Computed values

Sr2Ag4SnSb3 [P-4m2]
functional: r²SCAN+rVV10
volume-normalized absorption cross section of a small nanosphere in water (400–700 nm): 15 μm²/μm³
volume-normalized absorption cross section of a small nanosphere in water (700–1350 nm): 8.4 μm²/μm³

SrRhBi [P21/c]
functional: r²SCAN+rVV10
real dielectric function ε1(633 nm): 0.47
ε″(633 nm): 15